{"compound": "V-Cr compound V13Cr3", "space_group": "Amm2", "method": "r²SCAN", "ΔHf [eV atom⁻¹]": 0.01}
{"compound": "Rb4TlI5 (rubidium thallium iodide)", "space_group": "Immm", "method": "r2SCAN+rVV10", "m*h,b [m₀]": 0.43, "hole effective mass along [100] [m₀]": 7.8}
{"compound": "Y2Ni4RuGa3", "space_group": "P-4m2", "method": "r²SCAN", "Y 4d PDOS per atom integrated over occupied states": 2.1, "normalized first moment of the occupied Y 4d projected density of states about EF [eV]": -2.64, "Ni 3d PDOS per atom integrated over occupied states": 8.8, "normalized first moment of the occupied Ni 3d projected density of states about EF [eV]": -2.14, "Ru 4d PDOS per atom integrated over occupied states": 7.5, "normalized first moment of the occupied Ru 4d projected density of states about EF [eV]": -2.62}
{"compound": "FeRhNbO6 (iron rhodium niobium oxide)", "space_group": "P42nm", "method": "r2SCAN+U", "volume [Å3/atom]": 10.9}
{"compound": "La-Au-Ga compound LaAuGa", "space_group": "Imm2", "method": "r²SCAN", "ħω_p [eV]": 2.91, "r.m.s. Fermi speed [×10⁵ m/s]": 4.24, "interconnect figure of merit ρλ [×10⁻¹⁶ Ω m²]": 27.9, "lowest free-carrier plasma energy [eV]": 2.82, "maximum Drude plasma frequency [eV]": 2.99, "electrical resistivity times electron mean free path (ρ·λ) for transport along the best axis [×10⁻¹⁶ Ω m²]": 23.5}
{"compound": "Co21B6Sb2", "space_group": "Fm-3m", "method": "r²SCAN", "net μ_spin (SOC) [μB per formula unit]": 24.35}
{"compound": "Sc3Ni8Sb (scandium nickel antimonide)", "space_group": "R3m", "method": "r²SCAN", "calculated band gap [eV]": 0.00}
{"compound": "BaNiFeF7 (barium nickel iron fluoride)", "space_group": "Cc", "method": "HSE", "calculated minimum direct energy gap [eV]": 3.61}